{"formula": "rhombohedral Ca2TeBrCl", "sg": "R3m", "case": "gap: HSE06, wavelength: 190, period: 100, width: 30, height: 150", "xc": "r2SCAN with the gap of HSE06, with independent particles", "real part of the film's complex refractive index at 190 nm": 2.41, "k_film(190 nm)": 1.05}